Computed values

| crystal | space group | method | λ × mean-squared phonon energy from r2SCAN (SOC correction included, if any) [meV²] | r2SCAN logarithmically averaged phonon energy ħω_log, with the spin-orbit coupling correction if any [meV] |
|---|---|---|---|---|
| Ni₃ZnN | Cmcm, no. 63 | r²SCAN | 276 | 23.2 |
| WC-type vanadium nitride | - | r²SCAN | 163 | 38.2 |